When an O atom (of a hydroxyl; neighbours Ga at 1.92 Å (which has 5 O), Zn at 2.01 Å (4 O), In at 2.50 Å (5 O); H at 0.971 Å; 0.97 Å from the defect) at interstitial H (charge -1; as a hydroxyl; nearest metals Zn at 2.4 Å, Ga at 2.4 Å, Ga at 2.5 Å, In at 2.7 Å and Zn at 2.7 Å) in non-crystalline InGaZnO4 formed by cooling at 270 kelvin per picosecond is calculated with r2SCAN ΔSCF (remark: a learned potential made the glass; the structure isn't a minimum in HSE06; it may ionize in a larger cell; metals trap two of the electrons, and in HSE06 such forms are almost never as stable as charge +1; without the cell's charged background, about 0.2 eV higher per unit of positive charge), the O 1s core-level binding energy shift relative to the O average in the defect-free film is 1.54 eV.